Computed values

According to the RPA on formation and cohesion (on PBEsol's orbitals), Co2AlSi2 [#164] has an E_coh (RPA) of 4.52 eV/atom.